tetragonal CrFr₃F₅ (P4/mbm) | r2SCAN+U (remark: the magnetic order is undecided) | maximum local magnetic moment 3.09 μ_B | μ0M 0.22 T | energy of the lowest non-ferromagnetic order relative to the ferromagnetic state 0.0 meV per magnetic atom
As2O2Cl6 (P21/c) | r2SCAN+D4 | theoretical density 2.77 g/cm³ | decomposition energy (negative if stable) -4 meV atom⁻¹